Co3TlN (Pm-3m) was studied in PET-OMat-S (machine-learned potential), where its volume equals 11.8 A^3/atom.
Ga4Se3S (P3m1) was studied in PET-OMat-S+D3(BJ) (machine-learned potential), where its volume equals 23.8 A^3/atom.
Rb2Mg2SbBi (P4mm) (-1% uniaxial strain along [001]) was studied in PET-MAD-S 1.6 (machine-learned potential), where its volume equals 34.5 A^3/atom.
Pb2CuMgO4 (P4/mmm) was studied in DFT (r2SCAN), where its volume equals 16.0 A^3/atom.
LaYAl2O6 (P4/mmm) (biaxially strained by +3% in the (001) plane) was studied in PW91, where its volume equals 11.1 A^3/atom.
YbScSi2 (Amm2) (biaxially strained by +1.5% in the (100) plane) was studied in DFT (PBE), where its volume equals 21.0 A^3/atom.
MnFeNi2 (Cmmm) (-1.2% biaxial strain in the (100) plane) was studied in PET-OMat-S (machine-learned potential), where its volume equals 11.4 A^3/atom.
Within CHGNet 0.3.0 (machine-learned potential), Fe7Ni (Im-3m) (biaxially strained by -1.6% in the (111) plane) is found to have a volume of 11.3 A^3/atom.
zinc tin nitride (ZnSnN2) (P3m1) was studied in rSCAN, where its volume equals 13.6 A^3/atom.
Within MACE-MPA-0 (machine-learned potential), ZrHfO4 (P4/mmm) is found to have a volume of 11.2 A^3/atom.
Ni3Cu (I4/mmm) (+1.5% [110] uniaxial strain) was studied in SevenNet-l3i5 (machine-learned potential), where its volume equals 11.0 A^3/atom.
Within DFT (r2SCAN), AuCu3Sn4 (Pmma) is found to have a volume of 19.8 A^3/atom.